Simulation summary

According to r²SCAN, NbN (Fm-3m) (in tension along [100], other stresses relaxed) (remark: in r2SCAN the structure is unstable, or nearly so, even before it's strained) has a bond distance r_Nb–N (bond with the largest elongation, ε_tensile = 0%) of 2.206 Å, a bond distance r_Nb–N (bond with the largest elongation, ε_tensile = 1%) of 2.228 Å, a bond distance r_Nb–N (bond with the largest elongation, ε_tensile = 2.5%) of 2.261 Å, a bond distance r_Nb–N (bond with the largest elongation, ε_tensile = 5%) of 2.316 Å, a bond distance r_Nb–N (bond with the largest elongation, ε_tensile = 7.5%) of 2.371 Å and a bond distance r_Nb–N (bond with the largest elongation, ε_tensile = 10%) of 2.426 Å.